Computed values

stannite-type SnMnCu2Se4, (110) slab, outermost layer MnSnSe2, subsurface Cu2Se2 by r2SCAN -> vacuum work function 5.25 eV
ZnMo2Ti6 (space group C2/m, #12), (010) slab, outermost layer ZnMo2Ti6, subsurface ZnMo2Ti6 by r2SCAN -> vacuum work function 4.06 eV
Y8Ge3AsTe4 (space group R-3m, #166), (10-11) slab, outermost layer 2 Y, subsurface Ge2Te2 by r²SCAN+rVV10 -> vacuum work function 2.07 eV
orthorhombic MnNiGe (space group Pnma), (210) surface, ending in Ge over Mn by r2SCAN -> vacuum work function 4.76 eV